DFT results

Formula, Symmetry, Theory, Result, experimental value
LaO₄V, "I4₁/a, No. 88", HSE, "computed smallest direct band-gap energy Eg,dir 4.91 eV; crystallographic density Dx 5.25 g cm⁻³; energy relative to competing phases 41 meV atom⁻¹", -
alpha-Mg₂O₄Si, -, HSEsol, "computed smallest direct band-gap energy Eg,dir 6.71 eV; crystallographic density Dx 3.29 g cm⁻³; energy relative to competing phases -24 meV atom⁻¹", "band gap = 8.8 eV (forsterite, 298 K, approximate value), density = 3.22 g/cm³ (forsterite, theoretical density)"
GdO₉Ta₃, "P2₁/m, No. 11", HSE, "computed smallest direct band-gap energy Eg,dir 5.07 eV; computed SOC-corrected band gap 4.88 eV", -
Al₃N₅Sr₃, "P1̄, No. 2", HSE, "computed smallest direct band-gap energy Eg,dir 3.55 eV; computed SOC-corrected band gap 3.34 eV", -
GeIn₄Se₄, "Pa3̄, No. 205", HSE, "computed smallest direct band-gap energy Eg,dir 1.52 eV; computed SOC-corrected band gap 1.40 eV", -
CuInMgTe₃, "I4̄2d, No. 122", HSE, "computed smallest direct band-gap energy Eg,dir 1.52 eV; computed SOC-corrected band gap 1.28 eV; crystallographic density Dx 5.13 g cm⁻³; energy relative to competing phases 11 meV atom⁻¹", -
Mg2CdZnSe4, I-42m, HSE, "computed smallest direct band-gap energy Eg,dir 2.72 eV", -
P₂S₆Th, "P4₂/m, No. 84", HSE, "computed smallest direct band-gap energy Eg,dir 3.62 eV; computed SOC-corrected band gap 3.47 eV", -
SrCaTi2O6, Cmcm, HSE, "computed smallest direct band-gap energy Eg,dir 3.60 eV; computed SOC-corrected band gap 3.58 eV", -
AlLi₅O₈Si₂, "C2, No. 5", HSE, "computed smallest direct band-gap energy Eg,dir 6.62 eV", -
O₆TlY₃, "R3̄, No. 148", HSE, "computed smallest direct band-gap energy Eg,dir 3.87 eV; crystallographic density Dx 6.34 g cm⁻³; energy relative to competing phases 27 meV atom⁻¹", -
Ba5Co5O14, C2, r²SCAN+U, "computed smallest direct band-gap energy Eg,dir 1.32 eV", -